Calculated properties

Compound & Symmetry & Theory & Electrons per atom (filled shells, In 5s) & Band centre from the valence band top (filled shells, In 5s) [eV] & Electrons per atom (filled shells, In 5p) & Electrons per atom (filled shells, Al 3p) & Electrons per atom (filled shells, Se 4p) & Band centre from the valence band top (filled shells, Se 4p) [eV] \\
\hline
ordered In0.5Al0.5Se & Cm & r2SCAN+rVV10 & 1.7 & -3.14 & 1.1 & 1.7 & 4.6 & -2.90 \\